Computed values

| compound | system | theory | remark | result |
|---|---|---|---|---|
| the aqueous cleavage of the Si-O bond of Si(OH)3-OGa(OH)2(H2O) (a cluster model of a silicate of Ga) by H3PO4 | 3 further explicit waters, etchant at 1 mol/L, associative path | LC-ωPBE-D3(BJ)/SMD//B3LYP-D4 | this method missed its lab check; the change with temperature is unreliable; the metal has fewer neighbors than in many solids, so may react far more easily than its film; the metal may hold too few waters; forms with a further bridge, which can be much lower, were left out | base-10 logarithm of the per-bond Eyring rate in s⁻¹ at 80 °C and an etchant concentration of 1 mol L⁻¹ 4.4; base-10 logarithm of the per-bond Eyring rate in s⁻¹ at 160 °C and an etchant concentration of 1 mol L⁻¹ 3.7 |
| wet-etch step in which HF and H₃O⁺ in water jointly break the Si-Ge bond of the SiGe cluster model Si(GeH₃)(OH)₂-GeH₃ | 3 further explicit waters, etchant at 1 mol/L, its parts already together, associative path | PBE0-D3(BJ)/SMD//B3LYP-D4 | this method missed its lab check; the change with temperature is unreliable; ωB97M-V's barriers for Ge and SiGe are far above those from measured etch rates | common logarithm of the transition-state theory (TST) rate per bond per second with 1 molar pre-associated etchant at 80 °C -0.4 |
| cleavage of the Si–N bond of Si(OH)₂-NH in cyclic Si(OH)₂NH(SiH₂NH), a cluster model for silicon nitride, by aqueous OH⁻ | 3 further explicit waters, etchant at 1 mol/L, associative path | ωB97M-V/C-PCM//B3LYP-D4 | this method missed its lab check; the change with temperature is unreliable; ωB97M-V's Si-N barriers are far below those from measured etch rates | base-10 logarithm of the per-bond Eyring rate in s⁻¹ at 80 °C and an etchant concentration of 1 mol L⁻¹ 5.4 |
| GeH(GeH₃)₂-SiH₃ + H₂O₂ reaction in water (Ge–Si bond oxidation, cluster model of SiGe) | 3 further explicit waters, etchant at 1 mol/L, multistep oxidation | ωB97M-V/C-PCM//B3LYP-D4 | this method missed its lab check; the change with temperature is unreliable; ωB97M-V's barriers for Ge and SiGe are far above those from measured etch rates | base-10 logarithm of the per-bond Eyring rate in s⁻¹ at 80 °C and an etchant concentration of 1 mol L⁻¹ -9.7 |
| Sn-N cleavage by aqueous HF₂⁻ etchant on surface-oxidized Sn nitride (surface cluster model Sn(OH)₃-NHSn(OH)₃) | 3 further explicit waters, etchant at 1 mol/L, a path on which the metal first binds the new group | ωB97M-V/C-PCM//B3LYP-D4 | this method missed its lab check; the change with temperature is unreliable; the metal has fewer neighbors than in many solids, so may react far more easily than its film; the metal may hold too few waters; ωB97M-V's barriers on metals are below measured ones; forms with a further bridge, which can be much lower, were left out | base-10 logarithm of the per-bond Eyring rate in s⁻¹ at 80 °C and an etchant concentration of 1 mol L⁻¹ 3.1 |
| F⁻-assisted Ge–Si hydrolysis step in the aqueous etching of SiGe (modeled by the Ge(SiH₃)(OH)₂-SiH₃ cluster) | 3 further explicit waters, etchant at 1 mol/L, associative path | ωB97M-V/C-PCM//B3LYP-D4 | this method missed its lab check; the change with temperature is unreliable; ωB97M-V's barriers for Ge and SiGe are far above those from measured etch rates | base-10 logarithm of the per-bond Eyring rate in s⁻¹ at 80 °C and an etchant concentration of 1 mol L⁻¹ -6.8 |
| aqueous Si–H oxidation of Si(OH)₂F-H with H₂O₂ as the oxidant | 3 further explicit waters, etchant at 1 mol/L, multistep oxidation | LC-ωPBE-D3(BJ)/SMD//B3LYP-D4 | this method missed its lab check; the change with temperature is unreliable | base-10 logarithm of the per-bond Eyring rate in s⁻¹ at 80 °C and an etchant concentration of 1 mol L⁻¹ -6.5 |
| aqueous cleavage of the Si-O bond of Si(OSiH3)2(CH3)-OSiH3 (a cluster model of a low-k organosilicate) by HO2⁻ (keeping its O-O bond) | 3 further explicit waters, etchant at 1 mol/L, associative path | ωB97M-V/C-PCM//B3LYP-D4 | this method missed its lab check; the change with temperature is unreliable | base-10 logarithm of the per-bond Eyring rate in s⁻¹ at 80 °C and an etchant concentration of 1 mol L⁻¹ 3.6 |
| the aqueous cleavage of the B-O bond of B(OH)2-OSi(OH)3 (a cluster model of borosilicate glass) by water (helped by H3PO4) | 3 further explicit waters, etchant at 1 mol/L, associative path | LC-ωPBE-D3(BJ)/SMD//B3LYP-D4 | this method missed its lab check; the change with temperature is unreliable | base-10 logarithm of the per-bond Eyring rate in s⁻¹ at 80 °C and an etchant concentration of 1 mol L⁻¹ 3.2; base-10 logarithm of the per-bond Eyring rate in s⁻¹ at 160 °C and an etchant concentration of 1 mol L⁻¹ 3.0 |
| aqueous oxidation of the Si-Si bond of Si(SiH3)F2-SiH3 (a cluster model of silicon) by H2O2 with F⁻ | 3 further explicit waters, etchant at 1 mol/L, its parts already together, multistep oxidation | ωB97M-V/C-PCM//B3LYP-D4 | this method missed its lab check; the change with temperature is unreliable | common logarithm of the transition-state theory (TST) rate per bond per second with 1 molar pre-associated etchant at 80 °C 5.4 |
| Ge–H bond cleavage in the germanium cluster model GeH(GeH₃)₂-H by HF₂⁻ in aqueous solution | 6 further explicit waters, etchant at 1 mol/L, direct path with no adduct | PBE0-D3(BJ)/SMD//B3LYP-D4 | this method missed its lab check; the change with temperature is unreliable; ωB97M-V's barriers for Ge and SiGe are far above those from measured etch rates | base-10 logarithm of the per-bond Eyring rate in s⁻¹ at 80 °C and an etchant concentration of 1 mol L⁻¹ -8.0 |
| the aqueous cleavage of the Ge-F bond of Ge(OH)3-F by HCl | 3 further explicit waters, etchant at 1 mol/L, its parts already together, associative path | DLPNO-CCSD(T)/CBS//B3LYP-D4 plus ωB97M-V/SMD solvation | this method missed its lab check; the change with temperature is unreliable | common logarithm of the transition-state theory (TST) rate per bond per second with 1 molar pre-associated etchant at 80 °C 6.1 |
| the aqueous oxidation of the Si-Ge bond of Si(GeH3)(OH)2-GeH3 (a cluster model of SiGe) by H2O2 with HF | 3 further explicit waters, etchant at 1 mol/L, its parts already together, multistep oxidation | ωB97M-V/C-PCM//B3LYP-D4 | this method missed its lab check; the change with temperature is unreliable; ωB97M-V's barriers for Ge and SiGe are far above those from measured etch rates | common logarithm of the transition-state theory (TST) rate per bond per second with 1 molar pre-associated etchant at 80 °C -1.3 |
| B–O bond cleavage in B(OH)₂-OSi(OH)₃ (a borosilicate glass cluster model) by H₃PO₄ in aqueous solution | 3 further explicit waters, etchant at 1 mol/L, associative path | DLPNO-CCSD(T)/CBS//B3LYP-D4 plus ωB97M-V/SMD solvation | this method missed its lab check; the change with temperature is unreliable | base-10 logarithm of the per-bond Eyring rate in s⁻¹ at 80 °C and an etchant concentration of 1 mol L⁻¹ 1.8; base-10 logarithm of the per-bond Eyring rate in s⁻¹ at 160 °C and an etchant concentration of 1 mol L⁻¹ 1.8 |
| breaking of the silicon-silicon bond in Si(OH)F₂-SiH₃ (a molecular model of silicon) by the F⁻ ion in water | 3 further explicit waters, etchant at 1 mol/L, associative path | LC-ωPBE-D3(BJ)/SMD//B3LYP-D4 | this method missed its lab check; the change with temperature is unreliable | base-10 logarithm of the per-bond Eyring rate in s⁻¹ at 80 °C and an etchant concentration of 1 mol L⁻¹ -1.7 |
| aqueous cleavage of the Ge-Ge bond of GeH2(GeH3)-GeH3 (a cluster model of germanium) by HF with acetic acid | 3 further explicit waters, etchant at 1 mol/L, its parts already together, direct path with no adduct | r²SCAN-D4/SMD//B3LYP-D4 | this method missed its lab check; the change with temperature is unreliable; ωB97M-V's barriers for Ge and SiGe are far above those from measured etch rates | common logarithm of the transition-state theory (TST) rate per bond per second with 1 molar pre-associated etchant at 80 °C -11.1 |
| splitting of the Ge–H bond in Ge(GeH₃)F₂–H (a cluster mimicking Ge) on reaction with HF under aqueous conditions | 3 further explicit waters, etchant at 1 mol/L, associative path | r²SCAN-D4/SMD//B3LYP-D4 | this method missed its lab check; the change with temperature is unreliable; ωB97M-V's barriers for Ge and SiGe are far above those from measured etch rates | base-10 logarithm of the per-bond Eyring rate in s⁻¹ at 80 °C and an etchant concentration of 1 mol L⁻¹ -1.9 |
| cleavage of the Al–O bond by aqueous HF₂⁻ in the AlF₂(H₂O)-OAl(OH)₂(H₂O) cluster model of Al₂O₃ | 3 further explicit waters, etchant at 1 mol/L, a path on which the metal first binds the new group | PBE0-D3(BJ)/SMD//B3LYP-D4 | this method missed its lab check; the change with temperature is unreliable; the metal has fewer neighbors than in many solids, so may react far more easily than its film; the metal may hold too few waters; ωB97M-V's barriers on metals are below measured ones; forms with a further bridge, which can be much lower, were left out | base-10 logarithm of the per-bond Eyring rate in s⁻¹ at 80 °C and an etchant concentration of 1 mol L⁻¹ 9.0 |